monoclinic As2PTa2 (No. 8) | DFT (r2SCAN) | average nearest-neighbor distance at the 6-coordinate Ta site: 2.574 Å
monoclinic SSe3TaW (No. 12) | r2SCAN+D3(BJ) | average nearest-neighbor distance at the 6-coordinate Ta site: 2.550 Å